Within rVV10, a 2D sheet of zirconium disulfide in No. 166 (N = 2 layers) is found to have a cleavage energy of 0.36 J m⁻².
A sheet of Sn2Ge2S3Se5 in Pm (3 layers) was studied in PET-MAD-S 1.6+D3(BJ) (machine-learned potential), where its cleavage energy equals 0.34 J m⁻².